C on O's site in bixbyite In2O3 (Ia-3) (charge +2, atom: In with 4 O at 2.05 to 2.21 Å and 1 C at 2.21 Å, 2.2 Å from the defect) was studied in PBEsol ΔSCF on r2SCAN geometries (remark: such values missed their lab check, which had only other elements), where its In 3d XPS chemical shift vs. the equivalent site in the defect-free crystal equals 0.90 eV and its In 3d core-level binding energy shift relative to the average over In sites in the perfect crystal equals 0.87 eV.
Within LAK ΔSCF on r2SCAN geometries, an In atom (with a share of the trapped electrons; neighbours O at 2.07, 2.09 and 2.26 Å; nearest metal Ga at 2.63 Å; 3.97 Å from the defect) at interstitial H (charge -1; as a hydroxyl; nearest metals Ga at 2.2 Å, Ga at 2.3 Å, Ga at 2.6 Å, Zn at 2.7 Å and Ga at 2.8 Å) in InGaZnO4 (amorphous, quench rate = 270 K/ps) (remark: not checked against measurements; a learned potential made the glass; metals trap two of the electrons, and in HSE06 such forms are almost never as stable as charge +1; includes a lasting rearrangement of the glass; without the cell's charged background, about 0.2 eV higher per unit of positive charge) is found to have an In 3d core-level binding energy shift relative to the In average in the defect-free film of 0.02 eV.
Within PBEsol ΔSCF on HSE06 geometries, an In atom (bonded to 4 As at 2.61 to 2.62 Å; 8.4 Å into the In0.5Ga0.5As from the interface) in a stack of Al2O3 on As-terminated In0.5Ga0.5As(001) (remark: atoms' shifts narrowly missed their lab check; one small model of the interface; the alloy is an ordered stand-in) is found to have an indium 3d binding energy minus its average over the interior of the In0.5Ga0.5As of 0.00 eV, an initial-state ΔBE(In 3d) vs. mean line in the In0.5Ga0.5As interior of 0.00 eV and a core-hole screening contribution to the In 3d shift with respect to the average line in the interior of the In0.5Ga0.5As of 0.00 eV.
Within LAK ΔSCF on r2SCAN geometries, an In atom (with a share of the trapped electrons; neighbours O at 2.10, 2.22, 2.28 and 2.31 Å; nearest metal Ga at 2.90 Å; 1.8 Å from the defect) at an O vacancy (charge 0; the missing O was bonded to 3 In and 1 Ga; nearest metals Ga at 1.5 Å, In at 1.8 Å, In at 2.3 Å, In at 2.8 Å and In at 3.8 Å) in non-crystalline In–Ga–Zn oxide with [In]:[Ga]:[Zn] = 4:1:1 (remark: not checked against measurements; a learned potential made the glass) is found to have an In 3d core-level binding energy shift relative to the In average in the defect-free film of -0.05 eV.
C replacing P (C_P) in cubic InP (F-43m) (charge -1, atom: In with 1 C at 2.23 Å and 3 P at 2.61 Å, 2.2 Å from the defect) was studied in PBEsol ΔSCF on r2SCAN geometries (remark: such values missed their lab check, which had only other elements; one k-point can split like atoms by about 0.3 eV), where its In 3d XPS chemical shift relative to the defect-free host equals -0.44 eV.
Within LAK ΔSCF on r2SCAN geometries, an In atom (neighbours O at 2.07, 2.09, 2.11, 2.12 and 2.19 Å; nearest metal Zn at 3.06 Å) in non-crystalline In–Ga–Zn oxide with [In]:[Ga]:[Zn] = 5:1:6 (sample 3, generated by quenching, no defect introduced) (remark: not checked against measurements; a learned potential made the glass) is found to have an In 3d core-level binding energy shift relative to the In average in the defect-free film of -0.42 eV.
Within r2SCAN ΔSCF, an In atom (with a share of the trapped electrons; neighbours O at 2.16, 2.22, 2.31 and 2.41 Å; nearest metal In at 3.19 Å; 1.85 Å from the defect) at an O vacancy (charge 0; the missing O was bonded to 3 In; nearest metals In at 1.9 Å, In at 2.0 Å, In at 2.3 Å, In at 3.5 Å and In at 3.8 Å) in amorphous In-Ga-Zn oxide (In:Ga:Zn = 10:1:1) (remark: not checked against measurements; a learned potential made the glass; it may ionize in a larger cell) is found to have an In 3d core-level binding energy shift relative to the In average in the defect-free film of -0.36 eV.
An In atom (bonded to 4 O at 2.03 to 2.49 Å and 1 N at 2.09 Å; bonded to the added N; at the interface) at an O vacancy with added N (charge -1; 0.9 Å into the amorphous InGaZnO4 from the interface) in a stack of amorphous SiO2 on amorphous InGaZnO4 was studied in PBEsol ΔSCF on HSE06 geometries (remark: atoms' shifts narrowly missed their lab check; one small model of the interface), where its In 3d core-level shift with respect to the mean binding energy in the interior of a-InGaZnO4 without the defect equals -0.75 eV, its initial-state In 3d CLS vs. the mean line of the defect-free a-InGaZnO4 interior equals -0.90 eV and its ΔBE(In 3d), final-state component, w.r.t. avg. BE inside defect-free a-InGaZnO4 equals 0.15 eV.
Within LAK ΔSCF on r2SCAN geometries, an In atom (with a share of the trapped electrons; neighbours O at 2.06, 2.27, 2.27 and 2.65 Å; nearest metal Ga at 2.91 Å; 3.59 Å from the defect) at interstitial H (charge -1; as a hydroxyl; nearest metals Ga at 2.4 Å, Zn at 2.7 Å, Ga at 2.8 Å, Zn at 2.8 Å and Zn at 3.0 Å) in non-crystalline In–Ga–Zn oxide with [In]:[Ga]:[Zn] = 3:1:1 (remark: not checked against measurements; a learned potential made the glass; it may ionize in a larger cell; metals trap two of the electrons, and in HSE06 such forms are almost never as stable as charge +1; includes a lasting rearrangement of the glass; without the cell's charged background, about 0.2 eV higher per unit of positive charge) is found to have an In 3d core-level binding energy shift relative to the In average in the defect-free film of -0.79 eV.
A metal with a share of the trapped electrons at an O vacancy (charge 0) in amorphous InZnO_x (In/Zn = 1/1) was studied in LAK ΔSCF on r2SCAN geometries (remark: not checked against measurements; a learned potential made the glass; some sites may ionize in a larger cell; some sites aren't minima in HSE06; some sites include a lasting rearrangement of the glass), where its average In 3d binding energy shift for 15 sites occupied by In, with respect to the In average in the defect-free film equals -0.16 eV, its lowest In 3d binding energy shift among 15 In sites with respect to the In average in the defect-free film equals -0.70 eV, its maximum ΔEB(In 3d) over 15 In-occupied sites, referenced to the mean for In in the defect-free film equals 0.20 eV, its 1σ of the In 3d CLS (N = 15 sites with In as that atom) equals 0.21 eV, its avg. ΔBE(In 3d) (5 sites bonded to 3 O, vs. mean In BE of the defect-free film) equals -0.11 eV and its avg. ΔBE(In 3d) (6 sites bonded to 4 O, vs. mean In BE of the defect-free film) equals -0.18 eV.
An In atom (neighbours O at 2.09, 2.11, 2.12, 2.15 and 2.20 Å; nearest metal Zn at 3.01 Å; 2.45 Å from the defect) at an O vacancy (charge +2; the missing O was bonded to 2 In and 1 Ga; nearest metals In at 2.2 Å, In at 2.5 Å, Ga at 3.0 Å, Ga at 3.1 Å and In at 3.3 Å) in amorphous In-Ga-Zn oxide (In:Ga:Zn = 3:1:2) was studied in HSE06 ΔSCF on r2SCAN geometries (remark: not checked against measurements; a learned potential made the glass; includes a lasting rearrangement of the glass; without the cell's charged background, about 0.2 eV higher per unit of positive charge), where its In 3d core-level binding energy shift relative to the In average in the defect-free film equals 0.54 eV.
Within r2SCAN ΔSCF on HSE06 geometries, an In atom (bonded to 6 O at 2.10 to 2.30 Å; 2.4 Å into the amorphous In3GaZn2O8 from the interface) in a stack of amorphous HfO2 on amorphous In3GaZn2O8 (remark: atoms' shifts narrowly missed their lab check; one small model of the interface) is found to have an In 3d BE shift (reference: mean peak position inside the amorphous In3GaZn2O8 film) of -0.15 eV.